When CH3NH on the Si-terminated PtSi(011) surface (axes b < a < c) is calculated with rev-vdW-DF2, the q_Bader(ads) is -0.68 e, the work function change upon adsorption at one adsorbate per 1.58 nm² is -0.35 eV and the wavenumber of the stiffest harmonic adsorbate mode is 3446 1/cm.
We ran rev-vdW-DF2 on CHCHO on Mo(110) and found that its q_Bader(ads) is -1.18 e, its work function change upon adsorption at one adsorbate per 1.12 nm² is -0.21 eV and its wavenumber of the stiffest harmonic adsorbate mode is 3033 1/cm.
We ran r²SCAN+rVV10 on W(CO)6 over a complete fcc-hollow H adlayer on Ru(0001) (molecular adsorption, coverage 0.99 nm⁻²) and found that its total Bader charge summed over the adsorbate atoms, net of nuclear charge is -0.04 e and its ΔWF on adsorption is -0.09 eV.
When HexSH adsorbed on dried amorphous SiO2, with strained, exposed Si and 1.4 free OH per nm² (molecular adsorption, coverage 0.69 nm⁻²) is calculated with r²SCAN+rVV10 (remark: one small patch, and a learned potential made the glass; the surface is metastable, as it has a lower form), the total Bader charge summed over the adsorbate atoms, net of nuclear charge is 0.11 e and the change in vacuum level on adsorption is -0.70 eV.
When SiBr2CH3 adsorbed on Si-terminated tetragonal MoSi2(112) is calculated with rev-vdW-DF2 (remark: some starts fell apart, so it may be short-lived), the q_Bader(ads) is -0.15 e, the work function change upon adsorption at one adsorbate per 1.24 nm² is 0.12 eV and the wavenumber of the stiffest harmonic adsorbate mode is 3035 1/cm.
When BF3 on hydroxylated anatase TiO2(001) with 4.7 terminal OH per nm² (molecular adsorption, coverage 0.78 nm⁻²) is calculated with r²SCAN+rVV10 (remark: the real surface's reconstruction is left out), the total Bader charge summed over the adsorbate atoms, net of nuclear charge is -0.06 e and the change in vacuum level on adsorption is 0.70 eV.
When Ti(CH3CH(CH3)O)3(CH3C(CH3)O) adsorbed on Al-terminated γ-TiAl(110) is calculated with rev-vdW-DF2, the q_Bader(ads) is -2.55 e, the work function change upon adsorption at one adsorbate per 1.83 nm² is -0.76 eV and the wavenumber of the stiffest harmonic adsorbate mode is 3037 1/cm.
We ran r²SCAN+rVV10 on SiH4 adsorbate on the clean (110) surface of copper (molecular adsorption, coverage 0.93 nm⁻²) (remark: at best metastable, as a reacted form is lower in r2SCAN+rVV10) and found that its total Bader charge summed over the adsorbate atoms, net of nuclear charge is -0.09 e and its ΔWF on adsorption is -0.10 eV.